Task: estimate the r2SCAN+rVV10 result for C17H8AgF3N2O3S (P-1).
Answer: mean atomic volume 11.6 Å3/atom